Computed values

adlayer of MoCp on Mo(110), lateral cell area: 1.12 nm² by rev-vdW-DF2 (remark: not checked against measurements) → adsorbate formation energy averaged over the layer, 0.9 nm⁻², with chemical potentials set by Mo(s), CH4(g) and H2(g) 4.99 eV, adsorbate formation energy averaged over the layer, 2.7 nm⁻², with chemical potentials set by Mo(s), CH4(g) and H2(g) 4.37 eV, adsorbate formation energy averaged over the layer, 3.6 nm⁻², with chemical potentials set by Mo(s), CH4(g) and H2(g) 4.51 eV, adsorbate formation energy averaged over the layer, 4.5 nm⁻², with chemical potentials set by Mo(s), CH4(g) and H2(g) 4.91 eV
adsorbed SiH layer on the Si-terminated (021) surface of C49-phase TiSi2 (lattice constants a < c < b), lateral cell area: 1.36 nm² by optB88-vdW//rev-vdW-DF2 (remark: not checked against measurements) → average formation energy per adsorbate at a coverage of 0.7 nm⁻², relative to gas-phase SiH4 and H2 -0.49 eV, average formation energy per adsorbate at a coverage of 2.2 nm⁻², relative to gas-phase SiH4 and H2 -0.50 eV, average formation energy per adsorbate at a coverage of 3.7 nm⁻², relative to gas-phase SiH4 and H2 -0.41 eV, average formation energy per adsorbate at a coverage of 5.9 nm⁻², relative to gas-phase SiH4 and H2 -0.37 eV, average formation energy per adsorbate at a coverage of 7.4 nm⁻², relative to gas-phase SiH4 and H2 -0.34 eV, average formation energy per adsorbate at a coverage of 9.6 nm⁻², relative to gas-phase SiH4 and H2 -0.28 eV
adsorbed atomic cobalt on Co/Si-terminated CoSi2(110), lateral cell area: 1.21 nm² by r²SCAN+rVV10//rev-vdW-DF2 (remark: not checked against measurements) → average formation energy per adsorbate at a coverage of 0.8 nm⁻², relative to bulk Co -1.08 eV, average formation energy per adsorbate at a coverage of 2.5 nm⁻², relative to bulk Co -1.17 eV, average formation energy per adsorbate at a coverage of 4.9 nm⁻², relative to bulk Co -0.95 eV
CH3O* on Ru(10-15), lateral cell area: 1.35 nm² by r²SCAN+rVV10//rev-vdW-DF2 (remark: at best metastable in rev-vdW-DF2; a forced packing, past saturation) → average formation energy per adsorbate at a coverage of 12.6 nm⁻², relative to gas-phase CH4, H2O and H2 1.23 eV
SiH adsorbed on Si-terminated tetragonal MoSi2(112), lateral cell area: 1.24 nm² by rev-vdW-DF2 (remark: not checked against measurements; the surface itself rearranges) → average formation energy per adsorbate at a coverage of 13.7 nm⁻², relative to gas-phase SiH4 and H2 -0.06 eV
OH adsorbate layer on the mixed Ni–Si termination of NiSi(010) (axis convention b < a < c), lateral cell area: 1.16 nm² by optB88-vdW//rev-vdW-DF2 (remark: not checked against measurements; the surface itself rearranges; may be far too high, as forms that rebuild the surface were set aside) → average formation energy per adsorbate at a coverage of 13.9 nm⁻², relative to gas-phase H2O and H2 -0.94 eV